Calculated properties

Formula & Space group & Case & Theory & Remark & Result \\
\hline
amorphous In-Ga-Zn oxide (In:Ga:Zn = 3:2:1) & - & Zn atom (bonded to 4 O; 3.89 Å from the defect) at an O vacancy holding one H (charge +1; as H on metal; the missing O was bonded to 2 In and 1 Zn; nearest metals In at 1.9 Å, Zn at 2.3 Å, In at 2.6 Å, Ga at 2.9 Å and Ga at 3.3 Å) & HSE06 on r2SCAN geometries & such values missed their lab check; a learned potential made the glass; includes a lasting rearrangement of the glass & QCC C_Q for Zn-67 23.8 MHz \\
isolated neutral Ar–Xe atom pair & - & lowest electronic state found, relative to the separate atoms & scalar-relativistic MP2 & the same calculation in r2SCAN missed its lab check on noble gases' repulsion below 80 eV & energy relative to the separated atoms at R = 0.9 Å 272.7 eV; energy relative to the separated atoms at R = 1 Å 190.9 eV; energy relative to the separated atoms at R = 1.1 Å 135.3 eV; energy relative to the separated atoms at R = 1.2 Å 95.93 eV; energy relative to the separated atoms at R = 1.3 Å 67.80 eV; energy relative to the separated atoms at R = 1.4 Å 48.82 eV \\
O overlayer of adatoms on Si-terminated NbSi$_2$(10$\bar{1}$2) & - & 1.53 nm² cell & RPBE//rev-vdW-DF2 & not checked against measurements; the surface itself rearranges; may be far too high, as forms that rebuild the surface were set aside & mean energy of formation per adsorbate from O$_2$(g) at 18.2 per nm² -3.11 eV; mean energy of formation per adsorbate from O$_2$(g) at 20.9 per nm² -3.03 eV \\
gaseous TiFCl⁻ & - & doublet, anion of: chlorofluorotitanium & ωB97X-D3(BJ) & a ground state's spin is unsure & interatomic distance d(Ti-F) 1.858 Å; interatomic distance d(Ti-Cl) 2.320 Å; Cl–Ti–F angle 180 deg \\
glassy InGaZnO$_4$ & - & O atom (neighbours Ga at 1.94 Å (which has 5 O), In at 2.08 Å (6 O), Zn at 2.12 Å (5 O), In at 2.39 Å (6 O); 2.18 Å from the defect) at an O vacancy (charge +2; the missing O was bonded to 1 In and 3 Zn; nearest metals Zn at 2.0 Å, Zn at 2.1 Å, In at 2.3 Å, Zn at 2.6 Å and In at 3.2 Å) & r2SCAN & such values missed their lab check; a learned potential made the glass & C_Q(¹⁷O) 3.45 MHz; asymmetry parameter of the nuclear quadrupole interaction 0.73 \\
bulk crystalline CuCl$_2$ & C2/m & etch reaction CuCl2(s) + 2 HCOOH(g) → Cu(HCOO)2(g) + 2 HCl(g) & RPBE//r2SCAN+rVV10 & only r2SCAN+rVV10 has a lab check's verdict & overall reaction energy per atom removed 1.12 eV \\
clean (0001) surface of cobalt & - & reaction [C4H9S]* + Hf(NMe2)4 → NMe2* + [C4H9S]Hf(NMe2)3 (Hf(NMe2)4 = tetrakis(dimethylamido)hafnium) at a full inhibitor layer of butanethiol (bound by BuSH → C4H9S* + ½ H2; 6.1 per nm²), less one molecule per cell,, 1.47 nm² cell, gas at 10 Pa & transition-state theory on r2SCAN+rVV10 & not checked against measurements; an inhibitor lifts off the surface, over an unknown barrier; from a constrained structure, not a true saddle; the final products' energy is unknown; with estimated vibrations & common logarithm of the net per-site reaction rate in s⁻¹ at 150 °C, competition from other reactions ignored -45.0; common logarithm of the net per-site reaction rate in s⁻¹ at 250 °C, competition from other reactions ignored -37.4; common logarithm of the net per-site reaction rate in s⁻¹ at 350 °C, competition from other reactions ignored -32.2 \\
a-In–Ga–Zn–O with cation ratio In:Ga:Zn = 2:1:1 & - & O atom (bonded to 1 In, 1 Ga and 1 Zn at 1.79 to 2.08 Å), defect-free, quenched sample 5 & HSE06 on r2SCAN geometries & such values missed their lab check; a learned potential made the glass & C_Q(¹⁷O) 4.82 MHz \\
molybdenum disilicide & I4/mmm, no. 139 & suspended (001)-oriented film, 0.39 nm in thickness,, 3 atomic layers, both faces Si-terminated and cut 1.29 Å above the next Mo layer, 300 K, current along [110] & PBEsol + non-self-consistent spin-orbit coupling on rescaled r2SCAN geometries & not checked against measurements; the relaxation wasn't fully converged; functionals differ widely on its moments; run without spin, though it may be magnetic & ballistic-limit G/W 7.35 G₀/nm; ballistic conductance per unit area 1.46 ×10¹⁵ S/m²; ballistic conductance per unit area relative to bulk 12.1; bulk-normalized conductivity (CRTA, same τ as bulk) 10.1 \\
OH-terminated amorphous SiO$_2$ (4.1 OH nm⁻²) & - & full inhibitor layer of chlorotrimethylsilane (bound by SiMe3Cl + H* → SiC3H9* + HCl), 1.45 nm² cell, 2.8 molecules per nm² & r2SCAN+rVV10 & this method missed its lab check on layers' densities and losses; one patch of a glass that a learned potential made; the slab has a lower form; this layer may not form & mean reaction energy, ΔE$_{rxn}$, per molecule -0.17 eV; reaction energy of putting back the most weakly held molecule 0.05 eV \\
Ti5Si3 & P63/mcm & Sn on Ti's site, the lowest of the inequivalent sites & r2SCAN & - & magnetic moment on the Sn atom 0.0 μ_B; defect relaxation volume 4.2 Å³; shortest tin-silicon distance 2.67 Å; shortest tin-titanium distance 3.06 Å \\
Si$_3$N$_4$/GaN stack with interfaces on the polar GaN faces & - & N atom (bonded to 3 Si at 1.72 to 1.80 Å; 3.0 Å from the defect's centre; 4.2 Å into the amorphous Si3N4 from the interface at the Ga face (0001) of GaN) at an N vacancy (charge -1; 5.1 Å into the amorphous Si3N4 from the interface at the Ga face (0001) of GaN) in a stack & PBEsol ΔSCF on HSE06 geometries & atoms' shifts narrowly missed their lab check; one small model of the interface; includes a wider rearrangement of the stack; includes this model's interface dipole & ΔE$_B$(N 1s) with respect to the mean E$_B$ inside the GaN without the defect -0.87 eV; initial-state N 1s CLS vs. the mean line of the defect-free GaN interior -1.39 eV; N 1s CLS, final-state term (zero at the mean line inside defect-free GaN) 0.52 eV \\
clean (111) surface of copper & - & reaction [C6H6N]* + RuCp2 → C5H5* + [C6H6N]Ru(C5H5) (RuCp2 = bis(cyclopentadienyl)ruthenium) at a full inhibitor layer of aniline (bound by aniline → C6H6N* + ½ H2; 5.4 per nm²), less one molecule per cell,, 1.48 nm² cell & r2SCAN+rVV10 & not checked against measurements & reaction energy from the separated reactants to the separated products 2.46 eV \\
gaseous WOBr & - & - & PBE0-D3(BJ) & - & energy of the broken-symmetry doublet relative to the quartet 55.5 kJ/mol \\
BiO(g) + e⁻ → Bi⁻(g) + O(g) & - & - & r2SCAN-D4//ωB97X-D3(BJ) & not checked against measurements & reaction threshold energy from thermochemistry at 0 K 2.56 eV \\
amorphous In-Ga-Zn oxide (In:Ga:Zn = 1:1:4) & - & Zn atom (bonded to 5 O; to 4 O without the defect; 2.65 Å from the defect) at interstitial H (charge -1; as a hydroxyl; nearest metals Zn at 2.5 Å, Zn at 2.6 Å, In at 2.7 Å, In at 2.8 Å and Zn at 2.9 Å) & HSE06 on r2SCAN geometries & such values missed their lab check; a learned potential made the glass; it may ionize in a larger cell; metals trap two of the electrons, and in HSE06 such forms are almost never as stable as charge +1 & QCC C_Q for Zn-67 -22.8 MHz \\
amorphous WO$_3$, OH coverage 4.1 nm⁻² (native WOx model) & - & inhibitor layer of trimethoxy(propyl)silane (bound by Si(nPr)(OMe)3 + H* → SiC5H13O2* + CH4O), 1.46 nm² cell, 0.7 molecules per nm² & r2SCAN+rVV10 & one patch of a glass that a learned potential made & absolute energy of the slab's highest occupied level (vs. vacuum) -7.35 eV; conduction band minimum of the slab relative to vacuum -4.88 eV \\
layered hexagonal ZnO with buckling suppressed by constraint & - & clamped to the wurtzite phase's (0001) plane at +3% biaxial strain & PBEsol & not checked against measurements & a-axis length 3.326 Å; c 4.656 Å \\
ruthenium & P6$_3$/mmc, no. 194 & in uniaxial strain normal to (10-10), lateral lattice held & r2SCAN & not checked against measurements; in r2SCAN an instability sets in before the peak & ideal strength under uniaxial strain (first maximum of the true stress) 49.4 GPa; ε$_{eng}$ at peak tensile stress 19.4 %; ideal strength normalized by the longitudinal modulus 0.082 \\
baddeleyite-type hafnia & - & interstitial Hf, net spin 0 μB at charge +2 and 1 μB at charge +1 & DD-r2SCAN & a lower electronic state was found; such values missed their lab check & 0 K emission peak width (FWHM) for capture of a CBM electron by the +2 charge state 0.45 eV \\
corundum (aluminum oxide) & - & Sb replacing Al, charge -1, spin 1/2, about C3 symmetry, nucleus: O with 3 Al at 1.80 to 1.90 Å, 2.61 Å from the atom with the most spin, mean of 3 alike & HSE06 & - & oxygen-17 hyperfine interaction tensor eigenvalue closest to zero -40.8 MHz; ¹⁷O HFC principal value A$_{ii}$ (second largest in magnitude) -40.9 MHz; ¹⁷O A-tensor eigenvalue of largest magnitude -62.6 MHz; core correction A$_{1c}$ to the ¹⁷O Fermi-contact hyperfine coupling 5.16 MHz \\
Al3Sc & Pm-3m & Pd on Al's site at the coherent twin boundary on (111), a mirror twin & r2SCAN (VASP) & - & V$_{rel}$ (far from the fault) -1.0 Å³ \\
wurtzite aluminum nitride & P6$_3$mc, no. 186 & vanadium replacing Al, charge +2, no free-carrier scattering, 1e20 defects/cm³ & HSE06 (partly with r2SCAN force constants) + T-matrix and Boltzmann transport & the same calculation in r2SCAN missed its lab check on dopants that give free carriers; the defect's scattering is probably a little low & mean phonon-defect scattering rate at 2 THz (force-constant perturbation only) 0.15 ns⁻¹; mean phonon-defect scattering rate at 3 THz (force-constant perturbation only) 0.72 ns⁻¹; mean phonon-defect scattering rate at 4 THz (force-constant perturbation only) 2.2 ns⁻¹; mean phonon-defect scattering rate at 6 THz (force-constant perturbation only) 11 ns⁻¹; mean phonon-defect scattering rate at 8 THz (force-constant perturbation only) 44 ns⁻¹; mean phonon-defect scattering rate at 12 THz (force-constant perturbation only) 90 ns⁻¹ \\
interstitial H near the Si$_{0.75}$Ge$_{0.25}$/Si(001) heterointerface, Si$_{0.75}$Ge$_{0.25}$ coherent with the Si substrate & - & 1.3 Å into the Si0.75Ge0.25 from interface 1, bonded to 2 Si at charge +1, bonded to 1 Si at charge -1 & HSE06 & one site in one model; a metastable level; its depth differs with its charge; this method missed its lab check; includes rebonding & ε$_{vert}$(+1→0) − E$_{VBM}$(Si$_{0.75}$Ge$_{0.25}$) 0.75 eV; lattice relaxation energy following the vertical +1 → 0 transition 0.06 eV; ε$_{vert}$(0→+1) − E$_{VBM}$(Si$_{0.75}$Ge$_{0.25}$) 0.65 eV; lattice relaxation energy following the vertical 0 → +1 transition 0.04 eV; ΔQ between the relaxed geometries of charge states +1 and 0 7.5 amu^½ Å \\
copper dialuminide & I4/mcm, no. 140 & substitutional Cu on the Al sublattice paired with a single Al vacancy & PBEsol & the same calculation in r2SCAN missed its lab check on diffusion in compounds; a lower path may exist & E$_m$ in the basal plane 0.65 eV; basal-plane diffusion activation energy Q, E$_f$ + E$_m$, stoichiometric composition at 300 °C 2.65 eV; migration barrier along c 0.57 eV; activation energy for diffusion along c (formation + migration), stoichiometric crystal at 300 °C 2.57 eV \\
gaseous SiH2(OMe)2 & - & name: dimethoxysilane & PBE0-D3(BJ)//ωB97X-D3(BJ) & not checked against measurements & vertical IE 10.25 eV; adiabatic ionization energy 9.72 eV \\
BCl3 adsorbed on bare C54-TiSi2(001) & - & coverage 0.64 per nm², intact & r2SCAN+rVV10 & the thin slab distorts; the surface is metastable, as it has a lower form & total Bader charge summed over the adsorbate atoms, net of nuclear charge -1.32 e; Δφ upon adsorption 0.26 eV \\
Ce-doped polar orthorhombic Hf$_{0.5}$Zr$_{0.5}$O$_2$ (Pca2₁) with Ce on 12.5% of cation sites & - & stress-free, one quasi-random Hf14Zr14Ce4O64 cell, lowest unconstrained path found for polarization reversal in 32 formula units & PBEsol & not checked against measurements; may be too low; the saddle is unconfirmed & ferroelectric switching energy barrier 33.8 meV per formula unit \\
zinc-blende Ge$_{0.5}$Si$_{0.5}$ & F$\bar{4}$3m, no. 216 & Sn replacing Si, ordered model, neutral & HSE06 & - & diagonal element of the isotropic on-site force-constant matrix of Sn 12.6 eV/Å² \\
hydroxylated m-ZrO$_2$($\bar{1}$11) surface with terminal OH, bridging OH and H$_2$O coverages of 2.3, 2.3 and 2.3 nm⁻² & - & - & r2SCAN ΔSCF on r2SCAN+rVV10 geometries & its lab check passed, but had no case like this & O 1s core-electron binding energy (CEBE) in the slab interior at ~5 Å depth, referred to vacuum and anchored to one measured line 534.50 eV \\
one Li atom on a free-standing h-BN monolayer with a four-atom vacancy (one B atom plus its three nearest neighbors removed) & - & where it lands & r2SCAN+rVV10 & - & Bader charge on the Li atom 0.89 e; local magnetic moment on the Li atom from Hirshfeld partitioning 0.07 μ_B; net spin magnetization 1 μ_B; r$_{min}$(Li–B) 2.25 Å \\
Ni5Ga3 & Cmmm & with the a axis shorter than b & r2SCAN & not checked against measurements & area fraction of open FS sheets 98 %; closed electron pocket share of the Fermi surface area 1 % \\